According to DFT-PBE, HfZrTi2Mo2N6 (space group No. 6) has a near-Fermi-level density of states (DOS, window half-width ≈ 0.4 eV) of 0.362 states/eV per atom and an alloy formation enthalpy from the Pm parent compounds ZrTiMoN3 and HfTiMoN3 of 0.240 meV per atom. According to MACE-MPA-0 (machine-learned potential), Sc3In2GaN6 (space group C2/m) has an arithmetic mean of the Voigt and Reuss shear moduli of 110.2 GPa, an E_VRH of 274.6 GPa and a frequency of the highest optical mode at Γ in the computed cell of 539.8 cm^-1. According to HSE06@PBE, a sheet of Mo2SSe3 (space group Cm) (1 layer) (remark: doubtful) has an electron affinity of 3.30 eV. At the DFT-PBEsol level, the (100) facet of HfZr2Ti3N6 (space group No. 12) (9.3 Å film) shows a near-Fermi-level density of states (DOS, window half-width ≈ 0.2 eV) of 0.420 states/eV per atom. At the DFT (LDA) level, a neutral Re vacancy in WReO6 (space group No. 123) (32-atom cell) shows an average outward displacement of the defect's nearest neighbors of 0.043 Å and a largest host-atom relaxation distance of 0.181 Å. At the DFT-PBE level, TaNbCN (space group No. 44) shows a near-Fermi-level density of states (DOS, window half-width ≈ 0.2 eV) of 0.524 states/eV per atom. At the optB88-vdW level, the (11-20) facet of ZnSiN2 (space group No. 160) (4.6 Å film) shows an electron affinity of 4.70 eV. At the DFT-PBE level, the (11-20) facet of WC-type TaC (9.2 Å film) shows a near-Fermi-level density of states (DOS, window half-width ≈ 0.2 eV) of 0.546 states/eV per atom. At the HSE06@PBE level, the (001) surface of CsAgCl2 (space group Cmcm) (5.8 Å film) shows an electron affinity of 2.30 eV. According to rev-vdW-DF2, a sheet of BN (space group No. 187) (2 layers) has a CBM effective mass of 0.95 m₀. At the DFT-PBEsol level, MnFeCo5Pd (space group P4/mmm) shows an a of 3.547 Å, a lattice parameter c of 6.992 Å, a density ρ of 9.660 g/cm^3, a mean distance to the closest neighbouring atom of 2.446 Å and an avg. distance from Pd to its 12 NNs of 2.541 Å. At the DFT-PBEsol level, RuCoAl2 (space group No. 123) shows a near-Fermi-level density of states (DOS, window half-width ≈ 0.2 eV) of 0.559 states/eV per atom and a Fermi-surface average of v_F of 3.905 10⁵ m/s.